With DFT-PBEsol, we obtain for NiCu2Ag in P4/mmm a bulk modulus B_0 of 164 GPa.

With PET-OMAD-S (machine-learned potential), we obtain for trigonal ordered Sc0.5Al0.5N in P3m1, No. 156 a bulk modulus B_0 of 161 GPa.

Calculations on double perovskite Cs2AgInBr6 in Fm-3m with DFT-PBEsol yield a bulk modulus B_0 of 29 GPa.

With PET-OMAD-S (machine-learned potential), we obtain for cubic ordered Cs0.75Rb0.25F in Pm-3m, No. 221 a bulk modulus B_0 of 24 GPa.